compound  case  method  remark  ¹⁷O quadrupolar coupling constant C_Q [MHz]
amorphous InGaZnO4  O atom (bonded to 1 In, 1 Ga and 2 Zn at 1.77 to 2.38 Å), defect-free, quenched sample 8  LAK on r2SCAN geometries  such values missed their lab check; a learned potential made the glass  -3.14